Calculations on a surface Rh atom (bonded to H and 9 Rh; level with the adsorbate-free surface's top heavy atom; one of 6 alike) beside reacted SiH3(NEt2) (split into C4H10NSi (on Rh) and 3 × H (on Rh)) on bare Rh(111) (coverage 1.01 per nm²) with r²SCAN ΔSCF on r²SCAN+rVV10 geometries (remark: its lab check passed, but had no case like this; other products may be lower) yield a BE(Rh 3d5/2) relative to the Fermi edge with single-line experimental calibration of 306.84 eV, a Rh 3d5/2 binding energy shift relative to the substrate peak of -0.38 eV, an initial-state contribution to the substrate-referenced rhodium 3d5/2 binding-energy shift of -0.43 eV and a relaxation contribution to the Rh 3d5/2 chemical shift with respect to the substrate peak of 0.05 eV.